Relaxed structures from a DFT study of interstitial C at the threading edge (a-type) dislocation in SiC (P63mc)

They can include metastable forms and reference structures, such as a clean host or a free molecule. Learned potentials proposed many of the starting structures, and made any amorphous part.

The defect in the perfect supercell (C241Si240, charge -1, net moment 1 μB), relaxed in r2SCAN:
481
Lattice="15.3883 -15.992 0 15.3883 15.992 0 0 0 10.0766" pbc="T T T"
Si 6.171 -5.365 0.004
Si 9.236 -5.334 0
Si 24.618 -5.334 0
Si 4.653 -2.744 0.008
Si 7.696 -2.673 0.004
Si 10.767 -2.66 0
Si 23.086 -2.66 0
Si 26.157 -2.674 0.004
Si 6.147 -0.01 0.005
Si 9.223 0 0.002
Si 12.304 0.003 0
Si 21.55 0.003 -0.001
Si 24.631 0 0.001
Si 27.706 -0.01 0.004
Si 10.761 2.663 -0.001
Si 13.844 2.663 0
Si 16.927 2.663 0
Si 20.01 2.663 0
Si 23.093 2.663 -0.001
Si 12.303 5.322 0
Si 15.386 5.322 0.001
Si 18.468 5.322 0.001
Si 21.551 5.322 0
Si 10.762 7.98 0
Si 13.843 7.978 0.002
Si 16.927 7.978 0.003
Si 20.011 7.979 0.002
Si 23.092 7.981 0
Si 12.293 10.626 0.004
Si 15.382 10.63 0.004
Si 18.472 10.63 0.005
Si 13.811 13.246 0.008
Si 3.186 -0.199 0.1
Si 15.278 15.791 0.098
C 16.927 -13.322 1.829
C 13.856 -13.324 1.871
C 12.317 -10.657 1.88
C 15.382 -10.628 1.867
C 18.472 -10.628 1.867
C 7.702 -8.006 1.889
C 10.776 -7.994 1.885
C 13.847 -7.976 1.88
C 16.927 -7.971 1.878
C 20.007 -7.976 1.88
C 23.078 -7.994 1.885
C 6.165 -5.351 1.894
C 9.237 -5.334 1.889
C 12.309 -5.32 1.886
C 15.387 -5.314 1.883
C 18.467 -5.314 1.883
C 21.545 -5.32 1.886
C 24.617 -5.334 1.889
C 4.633 -2.696 1.901
C 7.697 -2.673 1.894
C 10.77 -2.662 1.889
C 13.847 -2.656 1.887
C 16.927 -2.654 1.886
C 20.006 -2.656 1.886
C 23.083 -2.662 1.889
C 26.156 -2.674 1.894
C 6.16 -0.011 1.895
C 9.23 -0.001 1.89
C 12.307 0.003 1.888
C 15.387 0.005 1.887
C 18.467 0.005 1.887
C 21.547 0.003 1.888
C 24.623 -0.001 1.89
C 27.693 -0.011 1.895
C 4.61 2.668 1.871
C 7.684 2.663 1.887
C 10.764 2.664 1.888
C 13.845 2.664 1.889
C 16.927 2.665 1.889
C 20.009 2.664 1.888
C 23.09 2.664 1.888
C 26.17 2.663 1.887
C 6.148 5.335 1.88
C 9.224 5.326 1.887
C 12.304 5.324 1.889
C 15.386 5.324 1.89
C 18.468 5.324 1.89
C 21.55 5.324 1.889
C 24.63 5.327 1.886
C 10.763 7.986 1.889
C 13.844 7.984 1.891
C 16.927 7.984 1.892
C 20.009 7.984 1.891
C 12.3 10.641 1.893
C 15.384 10.643 1.894
C 18.469 10.643 1.894
C 13.832 13.296 1.901
C 16.927 13.302 1.89
C 3.124 -0.052 1.963
C 15.342 15.94 1.961
Si 15.388 -14.229 2.483
Si 13.861 -11.546 2.504
Si 16.927 -11.524 2.472
Si 9.242 -8.89 2.518
Si 12.318 -8.88 2.513
Si 15.389 -8.862 2.51
Si 18.465 -8.862 2.51
Si 21.536 -8.88 2.513
Si 7.702 -6.23 2.523
Si 10.776 -6.218 2.518
Si 13.849 -6.205 2.515
Si 16.927 -6.201 2.513
Si 20.005 -6.205 2.515
Si 23.078 -6.218 2.518
Si 6.165 -3.574 2.53
Si 9.235 -3.557 2.522
Si 24.619 -3.557 2.522
Si 12.309 -3.546 2.519
Si 15.387 -3.541 2.516
Si 18.467 -3.541 2.516
Si 21.545 -3.546 2.518
Si 1.539 -0.915 2.534
Si 7.694 -0.893 2.526
Si 10.768 -0.886 2.521
Si 13.846 -0.882 2.519
Si 16.927 -0.88 2.518
Si 20.007 -0.882 2.519
Si 23.086 -0.886 2.521
Si 26.159 -0.893 2.525
Si 3.078 1.763 2.484
Si 6.142 1.772 2.516
Si 9.222 1.776 2.519
Si 12.304 1.778 2.519
Si 15.386 1.78 2.519
Si 18.468 1.78 2.519
Si 21.55 1.778 2.519
Si 24.632 1.776 2.519
Si 27.712 1.771 2.515
Si 4.605 4.446 2.505
Si 7.682 4.44 2.515
Si 10.762 4.439 2.519
Si 13.844 4.44 2.52
Si 16.927 4.44 2.52
Si 20.009 4.44 2.52
Si 23.091 4.439 2.519
Si 26.172 4.44 2.515
Si 9.223 7.102 2.518
Si 12.303 7.1 2.521
Si 15.386 7.1 2.522
Si 18.468 7.1 2.522
Si 21.55 7.1 2.521
Si 10.763 9.761 2.523
Si 13.844 9.76 2.524
Si 16.927 9.761 2.524
Si 20.01 9.761 2.524
Si 12.3 12.418 2.53
Si 15.383 12.422 2.526
Si 18.47 12.422 2.527
Si 4.647 -0.921 2.561
Si 29.207 -0.921 2.56
C 16.927 -11.504 4.345
C 15.394 -14.22 4.38
C 13.858 -11.547 4.402
C 9.241 -8.888 4.413
C 12.317 -8.88 4.408
C 15.387 -8.859 4.401
C 18.466 -8.859 4.401
C 21.537 -8.88 4.408
C 7.702 -6.228 4.417
C 10.776 -6.218 4.413
C 13.849 -6.203 4.408
C 16.927 -6.198 4.406
C 20.005 -6.203 4.408
C 23.078 -6.218 4.412
C 6.163 -3.57 4.422
C 9.235 -3.556 4.417
C 24.618 -3.557 4.416
C 12.31 -3.545 4.413
C 15.387 -3.539 4.41
C 18.466 -3.539 4.41
C 21.544 -3.545 4.413
C 1.539 -0.912 4.417
C 4.636 -0.913 4.436
C 7.694 -0.893 4.422
C 10.768 -0.885 4.415
C 13.847 -0.88 4.413
C 16.927 -0.879 4.412
C 20.007 -0.88 4.413
C 23.085 -0.885 4.415
C 26.16 -0.893 4.421
C 29.217 -0.914 4.435
C 3.072 1.773 4.38
C 6.145 1.771 4.413
C 9.225 1.776 4.414
C 12.305 1.779 4.414
C 15.386 1.781 4.414
C 18.468 1.781 4.414
C 21.549 1.779 4.414
C 24.629 1.776 4.414
C 27.709 1.771 4.412
C 4.608 4.446 4.402
C 7.684 4.441 4.41
C 10.764 4.44 4.413
C 13.845 4.441 4.415
C 16.927 4.441 4.415
C 20.009 4.441 4.415
C 23.09 4.44 4.413
C 26.17 4.441 4.41
C 9.224 7.103 4.413
C 12.304 7.102 4.415
C 15.386 7.101 4.417
C 18.468 7.101 4.417
C 21.549 7.102 4.415
C 10.763 9.763 4.416
C 13.844 9.762 4.419
C 16.927 9.762 4.419
C 20.009 9.762 4.419
C 12.302 12.422 4.422
C 15.385 12.425 4.423
C 18.468 12.425 4.423
Si 16.927 -13.275 4.949
Si 13.867 -13.331 5.029
Si 12.322 -10.661 5.031
Si 15.393 -10.641 5.016
Si 18.461 -10.641 5.016
Si 7.702 -8.003 5.039
Si 10.779 -7.996 5.035
Si 13.851 -7.981 5.03
Si 16.927 -7.976 5.028
Si 20.003 -7.98 5.03
Si 23.075 -7.996 5.035
Si 6.162 -5.343 5.043
Si 9.236 -5.333 5.039
Si 12.311 -5.322 5.035
Si 15.388 -5.316 5.032
Si 18.466 -5.316 5.032
Si 21.543 -5.322 5.035
Si 24.617 -5.333 5.039
Si 7.694 -2.671 5.044
Si 10.769 -2.662 5.039
Si 13.847 -2.656 5.036
Si 16.927 -2.655 5.035
Si 20.006 -2.656 5.036
Si 23.084 -2.662 5.039
Si 26.159 -2.671 5.044
Si 3.081 -0.017 5.022
Si 9.226 0 5.042
Si 12.305 0.004 5.038
Si 15.386 0.006 5.037
Si 18.468 0.006 5.037
Si 21.548 0.004 5.038
Si 24.628 0 5.041
Si 4.598 2.662 5.03
Si 7.68 2.662 5.036
Si 10.762 2.664 5.038
Si 13.844 2.666 5.038
Si 16.927 2.666 5.038
Si 20.01 2.666 5.038
Si 23.092 2.664 5.038
Si 26.174 2.662 5.036
Si 6.143 5.331 5.032
Si 9.222 5.327 5.036
Si 12.303 5.326 5.038
Si 15.386 5.327 5.039
Si 18.468 5.327 5.039
Si 21.551 5.326 5.038
Si 24.632 5.327 5.036
Si 10.763 7.989 5.039
Si 13.845 7.988 5.041
Si 16.927 7.989 5.041
Si 20.009 7.988 5.041
Si 12.303 10.649 5.043
Si 15.386 10.651 5.044
Si 18.468 10.651 5.045
Si 15.384 15.975 5.021
Si 4.623 -2.682 5.055
Si 6.151 -0.005 5.056
Si 27.702 -0.006 5.056
Si 13.842 13.31 5.054
Si 16.927 13.315 5.052
C 16.927 -13.2 6.772
C 13.864 -13.328 6.923
C 12.318 -10.657 6.92
C 15.385 -10.623 6.903
C 18.469 -10.622 6.903
C 7.7 -8.005 6.926
C 10.775 -7.994 6.924
C 13.846 -7.971 6.916
C 16.927 -7.967 6.914
C 20.008 -7.971 6.916
C 23.078 -7.994 6.924
C 6.161 -5.345 6.93
C 9.235 -5.333 6.928
C 12.308 -5.318 6.923
C 15.387 -5.312 6.921
C 18.467 -5.312 6.921
C 21.546 -5.318 6.923
C 24.619 -5.333 6.927
C 4.618 -2.684 6.936
C 7.692 -2.67 6.932
C 10.768 -2.66 6.927
C 13.847 -2.655 6.925
C 16.927 -2.653 6.924
C 20.007 -2.655 6.924
C 23.086 -2.66 6.927
C 26.161 -2.671 6.931
C 3.063 -0.015 6.897
C 6.138 0 6.943
C 9.223 0.001 6.93
C 12.305 0.004 6.927
C 15.386 0.006 6.926
C 18.468 0.006 6.926
C 21.549 0.004 6.927
C 24.63 0.001 6.93
C 27.716 0 6.943
C 4.602 2.665 6.923
C 7.683 2.664 6.925
C 10.763 2.664 6.927
C 13.845 2.665 6.927
C 16.927 2.665 6.927
C 20.009 2.665 6.927
C 23.09 2.664 6.926
C 26.171 2.664 6.925
C 6.148 5.335 6.92
C 9.225 5.327 6.924
C 12.304 5.325 6.927
C 15.386 5.324 6.928
C 18.468 5.324 6.928
C 21.549 5.325 6.927
C 24.629 5.327 6.924
C 10.765 7.987 6.926
C 13.845 7.984 6.929
C 16.927 7.984 6.93
C 20.009 7.984 6.929
C 12.304 10.646 6.93
C 15.385 10.644 6.933
C 18.468 10.644 6.933
C 13.846 13.307 6.935
C 16.927 13.304 6.942
C 15.4 15.975 6.896
Si 1.536 1.023 7.374
Si 15.401 -12.412 7.53
Si 18.454 -12.412 7.529
Si 13.851 -9.748 7.543
Si 16.927 -9.745 7.54
Si 20.003 -9.748 7.543
Si 15.387 -7.088 7.548
Si 18.467 -7.088 7.549
Si 12.329 -12.44 7.552
Si 10.78 -9.773 7.553
Si 9.237 -7.11 7.557
Si 12.309 -7.094 7.553
Si 21.545 -7.094 7.553
Si 4.621 -4.459 7.566
Si 7.694 -4.448 7.561
Si 10.769 -4.436 7.557
Si 13.847 -4.431 7.554
Si 16.927 -4.429 7.553
Si 20.007 -4.431 7.554
Si 23.085 -4.436 7.557
Si 26.16 -4.448 7.561
Si 3.073 -1.785 7.565
Si 6.147 -1.783 7.564
Si 9.226 -1.776 7.56
Si 12.306 -1.772 7.557
Si 15.386 -1.77 7.556
Si 18.467 -1.77 7.556
Si 21.548 -1.772 7.557
Si 24.627 -1.776 7.56
Si 27.706 -1.783 7.563
Si 4.563 0.885 7.571
Si 7.675 0.887 7.562
Si 10.761 0.888 7.559
Si 13.844 0.89 7.558
Si 16.927 0.89 7.557
Si 20.009 0.89 7.557
Si 23.092 0.888 7.558
Si 26.178 0.886 7.561
Si 29.29 0.885 7.571
Si 12.302 3.55 7.558
Si 15.385 3.55 7.558
Si 18.468 3.55 7.558
Si 21.551 3.55 7.558
Si 24.634 3.55 7.556
Si 6.137 3.552 7.552
Si 9.219 3.55 7.556
Si 7.685 6.219 7.553
Si 10.763 6.212 7.557
Si 13.844 6.21 7.559
Si 16.927 6.21 7.56
Si 20.009 6.21 7.559
Si 23.091 6.212 7.557
Si 9.229 8.882 7.557
Si 12.304 8.871 7.56
Si 15.385 8.87 7.562
Si 18.468 8.871 7.562
Si 21.55 8.872 7.56
Si 13.844 11.532 7.565
Si 16.927 11.532 7.567
Si 15.391 14.205 7.565
C 1.533 1.459 9.041
C 12.325 -12.44 9.445
C 15.344 -12.294 9.428
C 18.51 -12.294 9.428
C 10.774 -9.772 9.448
C 13.823 -9.712 9.436
C 16.927 -9.718 9.437
C 20.031 -9.712 9.436
C 12.299 -7.082 9.447
C 15.383 -7.078 9.444
C 18.471 -7.078 9.444
C 21.554 -7.082 9.447
C 13.845 -4.427 9.449
C 16.927 -4.426 9.448
C 20.009 -4.427 9.449
C 6.141 3.552 9.446
C 7.691 6.221 9.448
C 9.235 -7.111 9.452
C 4.641 -4.506 9.459
C 7.697 -4.453 9.456
C 26.156 -4.453 9.456
C 10.767 -4.433 9.452
C 23.087 -4.433 9.451
C 3.135 -1.92 9.456
C 6.159 -1.796 9.46
C 9.23 -1.777 9.455
C 12.306 -1.771 9.452
C 15.386 -1.769 9.45
C 18.467 -1.769 9.45
C 21.547 -1.771 9.452
C 24.623 -1.777 9.454
C 27.694 -1.797 9.459
C 4.583 0.863 9.47
C 7.684 0.885 9.456
C 10.764 0.887 9.453
C 13.845 0.889 9.452
C 16.927 0.889 9.452
C 20.008 0.889 9.452
C 23.09 0.887 9.453
C 26.169 0.885 9.456
C 29.27 0.861 9.47
C 9.222 3.549 9.451
C 12.304 3.547 9.453
C 15.386 3.547 9.453
C 18.468 3.547 9.453
C 21.55 3.547 9.452
C 24.632 3.549 9.451
C 10.763 6.206 9.452
C 13.845 6.204 9.454
C 16.927 6.204 9.454
C 20.009 6.204 9.454
C 23.09 6.207 9.452
C 9.23 8.881 9.452
C 12.298 8.855 9.454
C 15.384 8.856 9.456
C 18.469 8.857 9.456
C 21.555 8.856 9.454
C 13.824 11.485 9.458
C 16.927 11.499 9.459
C 15.329 14.069 9.455
C 1.538 0.265 9.764
Si 16.928 -13.087 10.009
Si 13.89 -13.319 10.058
Si 12.32 -10.655 10.065
Si 15.361 -10.57 10.058
Si 18.493 -10.57 10.058
Si 10.775 -7.994 10.072
Si 13.837 -7.96 10.067
Si 16.927 -7.96 10.064
Si 20.017 -7.959 10.067
Si 23.078 -7.994 10.072
Si 12.305 -5.315 10.073
Si 15.386 -5.311 10.071
Si 18.468 -5.311 10.071
Si 21.549 -5.315 10.073
Si 13.846 -2.656 10.074
Si 16.927 -2.655 10.073
Si 20.008 -2.656 10.074
Si 15.386 0.004 10.075
Si 18.468 0.004 10.075
Si 4.576 2.674 10.059
Si 7.676 2.664 10.074
Si 26.178 2.664 10.073
Si 6.146 5.337 10.065
Si 9.223 5.325 10.074
Si 24.631 5.325 10.074
Si 16.926 13.273 10.075

The defect in the perfect supercell (C241Si240, charge -1, net moment 1 μB), relaxed in r2SCAN:
481
Lattice="15.3883 -15.992 0 15.3883 15.992 0 0 0 10.0766" pbc="T T T"
Si 6.15 -5.332 0.002
Si 24.626 -5.332 0.002
Si 4.609 -2.666 0.005
Si 7.687 -2.663 0
Si 23.089 -2.663 0
Si 26.168 -2.666 0.005
Si 6.148 0.002 0
Si 24.628 0.002 0
Si 10.769 2.662 -0.001
Si 13.848 2.661 0
Si 16.928 2.661 0
Si 20.007 2.662 -0.001
Si 12.309 5.324 0.001
Si 15.388 5.323 0.001
Si 18.467 5.324 0.001
Si 10.771 7.988 0.002
Si 13.849 7.985 0.004
Si 16.927 7.985 0.004
Si 20.005 7.988 0.002
Si 12.312 10.649 0.007
Si 15.388 10.649 0.015
Si 18.464 10.649 0.007
Si 13.851 13.326 0.005
Si 16.925 13.326 0.005
C 15.386 -15.494 1.557
C 13.789 -13.207 1.854
C 16.986 -13.208 1.854
C 12.286 -10.61 1.874
C 15.388 -10.622 1.874
C 18.49 -10.611 1.874
C 7.693 -7.997 1.887
C 10.761 -7.975 1.882
C 13.845 -7.974 1.881
C 16.931 -7.974 1.881
C 20.015 -7.975 1.882
C 6.156 -5.337 1.891
C 9.228 -5.323 1.887
C 12.307 -5.32 1.885
C 15.388 -5.319 1.884
C 18.469 -5.32 1.885
C 21.548 -5.323 1.886
C 24.62 -5.337 1.891
C 4.619 -2.676 1.894
C 7.692 -2.664 1.889
C 10.769 -2.661 1.887
C 13.848 -2.66 1.886
C 16.928 -2.66 1.886
C 20.007 -2.661 1.887
C 23.084 -2.664 1.889
C 26.158 -2.676 1.894
C 3.039 -0.015 1.893
C 6.151 0 1.887
C 9.229 0 1.887
C 12.309 0 1.887
C 15.388 0 1.887
C 18.467 0 1.887
C 21.547 0 1.887
C 24.625 0 1.886
C 27.737 -0.015 1.893
C 4.609 2.667 1.884
C 7.69 2.664 1.886
C 10.769 2.661 1.888
C 13.848 2.661 1.888
C 16.928 2.661 1.888
C 20.007 2.661 1.888
C 23.086 2.664 1.886
C 26.167 2.667 1.884
C 6.156 5.334 1.884
C 9.229 5.323 1.887
C 12.308 5.321 1.889
C 15.388 5.32 1.89
C 18.468 5.321 1.889
C 21.547 5.323 1.887
C 24.62 5.334 1.884
C 7.694 7.995 1.887
C 10.764 7.976 1.89
C 13.848 7.977 1.893
C 16.929 7.977 1.893
C 20.012 7.976 1.89
C 12.293 10.615 1.893
C 15.388 10.632 1.903
C 18.483 10.614 1.893
C 13.807 13.227 1.883
C 16.969 13.227 1.883
Si 15.388 -13.952 2.45
Si 13.82 -11.477 2.503
Si 16.956 -11.478 2.503
Si 9.233 -8.881 2.516
Si 12.298 -8.854 2.511
Si 15.388 -8.858 2.509
Si 18.478 -8.854 2.511
Si 21.543 -8.881 2.516
Si 7.694 -6.22 2.519
Si 10.766 -6.206 2.516
Si 13.847 -6.205 2.514
Si 16.929 -6.205 2.514
Si 20.01 -6.206 2.516
Si 23.082 -6.22 2.519
Si 6.156 -3.557 2.522
Si 24.62 -3.557 2.522
Si 9.229 -3.549 2.519
Si 12.308 -3.547 2.517
Si 15.388 -3.546 2.516
Si 18.468 -3.547 2.517
Si 21.547 -3.549 2.519
Si 4.61 -0.889 2.519
Si 7.688 -0.888 2.52
Si 10.768 -0.886 2.518
Si 13.848 -0.886 2.518
Si 16.928 -0.886 2.518
Si 20.008 -0.886 2.518
Si 23.088 -0.887 2.52
Si 26.166 -0.889 2.518
Si 3.054 1.781 2.517
Si 6.146 1.777 2.516
Si 9.227 1.776 2.518
Si 12.308 1.775 2.519
Si 15.388 1.775 2.519
Si 18.468 1.775 2.519
Si 21.549 1.776 2.518
Si 24.63 1.778 2.515
Si 27.722 1.781 2.517
Si 4.613 4.449 2.512
Si 7.689 4.439 2.517
Si 10.768 4.437 2.519
Si 13.848 4.436 2.52
Si 16.928 4.436 2.52
Si 20.008 4.437 2.519
Si 23.087 4.439 2.517
Si 26.163 4.449 2.512
Si 9.228 7.097 2.519
Si 12.307 7.096 2.522
Si 15.388 7.095 2.523
Si 18.469 7.096 2.522
Si 21.548 7.097 2.519
Si 10.762 9.748 2.524
Si 20.015 9.748 2.524
Si 13.846 9.752 2.527
Si 16.93 9.752 2.527
Si 12.287 12.379 2.524
Si 15.388 12.415 2.533
Si 18.489 12.378 2.524
Si 1.65 -1.076 2.656
Si 29.127 -1.075 2.655
C 15.389 15.579 2.661
C 15.388 -14.132 4.337
C 13.84 -11.515 4.394
C 16.936 -11.515 4.394
C 9.234 -8.882 4.41
C 12.306 -8.864 4.406
C 15.388 -8.863 4.404
C 18.47 -8.864 4.406
C 21.542 -8.882 4.41
C 7.697 -6.222 4.414
C 10.77 -6.209 4.411
C 13.848 -6.205 4.409
C 16.928 -6.205 4.409
C 20.006 -6.209 4.411
C 23.079 -6.222 4.414
C 6.161 -3.562 4.416
C 9.233 -3.551 4.413
C 21.543 -3.551 4.413
C 24.615 -3.562 4.416
C 12.31 -3.547 4.412
C 15.388 -3.546 4.411
C 18.466 -3.547 4.412
C 4.645 -0.896 4.411
C 7.702 -0.889 4.414
C 10.773 -0.886 4.413
C 13.849 -0.885 4.412
C 16.927 -0.885 4.412
C 20.003 -0.886 4.413
C 23.074 -0.889 4.414
C 26.131 -0.896 4.411
C 3.073 1.77 4.411
C 6.154 1.776 4.41
C 9.231 1.776 4.413
C 12.309 1.776 4.413
C 15.388 1.776 4.414
C 18.467 1.776 4.413
C 21.545 1.776 4.413
C 24.622 1.776 4.41
C 27.703 1.77 4.411
C 4.614 4.447 4.407
C 7.691 4.44 4.411
C 10.769 4.438 4.414
C 13.848 4.437 4.415
C 16.928 4.437 4.415
C 20.007 4.438 4.414
C 23.085 4.44 4.411
C 26.162 4.447 4.407
C 9.227 7.099 4.414
C 12.308 7.098 4.417
C 15.388 7.097 4.417
C 18.468 7.098 4.417
C 21.549 7.099 4.414
C 10.761 9.752 4.419
C 13.847 9.757 4.422
C 16.93 9.757 4.422
C 20.015 9.752 4.419
C 12.291 12.395 4.422
C 15.388 12.43 4.434
C 18.485 12.395 4.422
C 1.675 -0.982 4.52
C 29.101 -0.982 4.519
Si 15.388 15.954 4.663
Si 13.857 -13.307 5.008
Si 16.919 -13.307 5.008
Si 12.309 -10.644 5.027
Si 15.388 -10.645 5.021
Si 18.468 -10.644 5.028
Si 7.696 -7.998 5.036
Si 10.77 -7.986 5.033
Si 13.848 -7.983 5.03
Si 16.928 -7.983 5.03
Si 20.006 -7.986 5.033
Si 6.157 -5.337 5.04
Si 9.231 -5.327 5.037
Si 12.309 -5.323 5.034
Si 15.388 -5.322 5.034
Si 18.467 -5.323 5.034
Si 21.545 -5.327 5.037
Si 24.619 -5.337 5.04
Si 4.618 -2.674 5.039
Si 7.693 -2.665 5.039
Si 10.77 -2.662 5.037
Si 13.849 -2.661 5.036
Si 16.928 -2.661 5.036
Si 20.006 -2.662 5.036
Si 23.083 -2.665 5.038
Si 26.158 -2.674 5.039
Si 6.163 -0.002 5.038
Si 9.234 0 5.037
Si 12.31 0.001 5.037
Si 15.388 0.001 5.037
Si 18.466 0.001 5.037
Si 21.542 0 5.037
Si 24.613 -0.002 5.038
Si 4.608 2.664 5.03
Si 7.688 2.664 5.036
Si 10.768 2.663 5.037
Si 13.848 2.663 5.038
Si 16.928 2.663 5.038
Si 20.008 2.663 5.037
Si 23.088 2.664 5.035
Si 26.168 2.664 5.03
Si 6.151 5.331 5.033
Si 9.228 5.325 5.037
Si 12.308 5.324 5.039
Si 15.388 5.324 5.04
Si 18.468 5.324 5.039
Si 21.548 5.325 5.037
Si 24.625 5.331 5.033
Si 7.692 7.994 5.036
Si 10.766 7.983 5.041
Si 13.848 7.986 5.043
Si 16.928 7.986 5.043
Si 20.01 7.983 5.041
Si 12.301 10.637 5.047
Si 18.475 10.637 5.047
Si 15.388 10.652 5.046
Si 3.117 -0.015 5.07
Si 27.659 -0.015 5.07
Si 13.822 13.282 5.089
Si 16.955 13.282 5.089
C 15.388 -15.986 6.839
C 13.847 -13.303 6.888
C 16.929 -13.303 6.888
C 12.306 -10.646 6.915
C 15.388 -10.645 6.911
C 18.47 -10.646 6.915
C 7.693 -7.996 6.925
C 10.768 -7.987 6.921
C 13.848 -7.984 6.919
C 16.928 -7.984 6.919
C 20.008 -7.987 6.921
C 6.154 -5.334 6.929
C 9.23 -5.326 6.925
C 12.309 -5.323 6.923
C 15.388 -5.323 6.922
C 18.468 -5.323 6.923
C 21.546 -5.326 6.925
C 24.622 -5.334 6.929
C 4.616 -2.67 6.929
C 7.692 -2.664 6.927
C 10.77 -2.662 6.925
C 13.849 -2.661 6.924
C 16.928 -2.661 6.924
C 20.006 -2.662 6.925
C 23.084 -2.664 6.927
C 26.16 -2.67 6.929
C 3.103 0.003 6.934
C 6.158 0.002 6.929
C 9.233 0 6.926
C 12.31 0 6.926
C 15.388 0 6.926
C 18.466 0 6.926
C 21.543 0 6.926
C 24.618 0.002 6.929
C 27.673 0.003 6.934
C 4.619 2.669 6.919
C 7.693 2.665 6.925
C 10.77 2.663 6.926
C 13.849 2.662 6.927
C 16.927 2.662 6.927
C 20.006 2.663 6.926
C 23.083 2.665 6.925
C 26.157 2.669 6.919
C 6.156 5.334 6.922
C 9.231 5.327 6.926
C 12.309 5.324 6.928
C 15.388 5.323 6.928
C 18.467 5.324 6.928
C 21.545 5.327 6.926
C 24.62 5.334 6.921
C 7.695 7.996 6.925
C 10.77 7.987 6.929
C 13.849 7.984 6.931
C 16.927 7.984 6.931
C 20.006 7.987 6.929
C 12.31 10.646 6.936
C 15.388 10.645 6.935
C 18.466 10.646 6.936
C 13.847 13.299 6.962
C 16.929 13.299 6.962
Si 12.31 -12.429 7.537
Si 15.388 -12.431 7.53
Si 18.466 -12.429 7.537
Si 10.769 -9.765 7.55
Si 13.848 -9.764 7.546
Si 16.928 -9.764 7.546
Si 1.531 0.894 7.476
Si 29.245 0.894 7.476
Si 15.388 14.242 7.53
Si 20.007 -9.765 7.55
Si 9.229 -7.103 7.555
Si 12.308 -7.101 7.552
Si 15.388 -7.1 7.551
Si 18.468 -7.101 7.552
Si 21.547 -7.103 7.555
Si 4.612 -4.446 7.562
Si 7.689 -4.441 7.558
Si 10.768 -4.439 7.556
Si 13.848 -4.438 7.554
Si 16.928 -4.438 7.554
Si 20.008 -4.439 7.555
Si 23.087 -4.441 7.558
Si 26.164 -4.446 7.562
Si 3.073 -1.776 7.562
Si 6.15 -1.776 7.559
Si 9.229 -1.776 7.557
Si 12.308 -1.776 7.556
Si 15.388 -1.776 7.556
Si 18.468 -1.776 7.556
Si 21.547 -1.776 7.557
Si 24.626 -1.776 7.559
Si 27.703 -1.776 7.562
Si 4.616 0.894 7.568
Si 7.692 0.888 7.558
Si 10.77 0.887 7.557
Si 13.848 0.886 7.557
Si 16.928 0.886 7.557
Si 20.006 0.887 7.557
Si 23.084 0.888 7.558
Si 26.16 0.894 7.568
Si 12.309 3.549 7.558
Si 15.388 3.548 7.558
Si 18.467 3.549 7.558
Si 6.152 3.555 7.553
Si 9.23 3.551 7.557
Si 21.547 3.551 7.556
Si 24.624 3.556 7.553
Si 7.693 6.219 7.555
Si 10.77 6.212 7.559
Si 13.849 6.211 7.56
Si 16.928 6.211 7.56
Si 20.006 6.212 7.559
Si 23.083 6.219 7.555
Si 9.234 8.882 7.559
Si 12.31 8.874 7.563
Si 15.388 8.874 7.564
Si 18.466 8.874 7.563
Si 21.542 8.882 7.559
Si 13.853 11.535 7.579
Si 16.923 11.535 7.579
C 12.296 -12.412 9.428
C 15.388 -12.419 9.43
C 18.48 -12.412 9.428
C 10.762 -9.758 9.443
C 13.846 -9.758 9.441
C 16.93 -9.758 9.441
C 20.014 -9.758 9.443
C 9.226 -7.1 9.449
C 12.306 -7.098 9.447
C 15.388 -7.097 9.446
C 18.47 -7.098 9.447
C 21.55 -7.1 9.449
C 10.768 -4.438 9.45
C 13.848 -4.437 9.449
C 16.928 -4.437 9.449
C 20.009 -4.438 9.45
C 1.575 0.933 9.359
C 29.201 0.933 9.358
C 6.156 3.557 9.449
C 24.62 3.557 9.448
C 7.696 6.22 9.45
C 23.08 6.22 9.45
C 4.612 -4.446 9.457
C 7.689 -4.44 9.453
C 23.087 -4.44 9.453
C 26.164 -4.446 9.457
C 3.076 -1.777 9.457
C 6.151 -1.777 9.454
C 9.229 -1.776 9.452
C 12.309 -1.776 9.451
C 15.388 -1.776 9.45
C 18.468 -1.776 9.451
C 21.547 -1.776 9.452
C 24.625 -1.777 9.454
C 27.701 -1.777 9.457
C 4.615 0.892 9.462
C 7.692 0.889 9.452
C 10.77 0.886 9.452
C 13.849 0.886 9.452
C 16.927 0.886 9.452
C 20.006 0.886 9.452
C 23.084 0.889 9.452
C 26.161 0.892 9.462
C 12.31 3.548 9.453
C 15.388 3.547 9.453
C 18.467 3.548 9.452
C 9.232 3.551 9.451
C 21.544 3.551 9.451
C 10.771 6.211 9.453
C 13.849 6.208 9.454
C 16.927 6.208 9.454
C 20.005 6.211 9.453
C 9.236 8.882 9.453
C 12.311 8.871 9.456
C 15.388 8.87 9.459
C 18.466 8.871 9.456
C 21.54 8.882 9.453
C 13.852 11.535 9.467
C 16.924 11.535 9.467
C 15.388 14.235 9.46
Si 15.388 -15.906 9.905
Si 13.834 -13.3 10.041
Si 16.942 -13.3 10.041
Si 12.302 -10.643 10.063
Si 15.388 -10.647 10.063
Si 18.474 -10.643 10.063
Si 7.691 -7.995 10.075
Si 10.765 -7.985 10.071
Si 13.847 -7.986 10.069
Si 16.929 -7.986 10.069
Si 20.011 -7.986 10.071
Si 9.227 -5.326 10.074
Si 12.307 -5.324 10.073
Si 15.388 -5.324 10.072
Si 18.469 -5.324 10.072
Si 21.549 -5.326 10.074
Si 10.767 -2.662 10.075
Si 13.848 -2.662 10.074
Si 16.928 -2.662 10.074
Si 20.009 -2.662 10.075
Si 3.051 0.006 10.068
Si 9.228 0.001 10.075
Si 12.308 0 10.075
Si 15.388 -0.001 10.075
Si 18.468 0 10.075
Si 21.548 0.001 10.075
Si 27.725 0.006 10.067
Si 4.611 2.671 10.072
Si 7.69 2.665 10.074
Si 23.086 2.665 10.074
Si 26.165 2.671 10.072
Si 6.155 5.334 10.071
Si 9.231 5.327 10.075
Si 21.545 5.327 10.075
Si 24.621 5.334 10.071
Si 7.696 7.997 10.075
